1. OH-terminated α-cristobalite SiO₂(101) with 4.9 single Si-OH groups per nm², band of the antisymmetric deformation of CH3 bonded to Si (6 modes per cell) at the reacting site before the step O-SiMe3* + SiCl4 → O-SiCl3* + SiMe3Cl (earlier: SiMe3(NMe2) binds at O-H and loses NMe2 as HNMe2), cell area 1.6 nm²: DFT-PBEsol (remark: not checked against measurements) absolute IR intensity A per cell (E-field perpendicular to the surface) 11 km/mol